| Crystal | Symmetry | System | Method | Density of states within about 0.2 eV of the Fermi level [states/eV per atom] |
|---|---|---|---|---|
| hafnium zirconium nitride (Hf2Zr3N5) | #71 | (010) face, thickness t = 6.8 Å | DFT-PBEsol | 0.348 |